1. LuCoGe3 [I4mm]: SevenNet-l3i5 (machine-learned potential) ΔE_f -0.46 eV atom⁻¹
2. MgPb2SeTe2 [No. 71]: GGA-PBEsol ΔE_f -0.56 eV atom⁻¹